NaInC2O6 (P2_1/c) / DFT-r2SCAN / crystallographic density D_x 3.76 g/cc / signed distance to the hull of all other phases (positive above) 38 meV atom⁻¹ / cohesive energy per atom 5.28 eV atom⁻¹